First-principles data

| Crystal | Case | Theory | Remark | Stable charge across the gap of amorphous InGaZnO4 [e] |
|---|---|---|---|---|
| interstitial boron near the interface between amorphous SiO₂ and the underlying amorphous InGaZnO₄ | 0.6 Å inside a-SiO₂ from interface 2, O coordination number 3 (q = +3) and 3 (q = +1) | HISS | one site in one model; shallow levels aren't counted; includes a wider rearrangement of the stack; the defect moves or rebonds away from this site | 3 |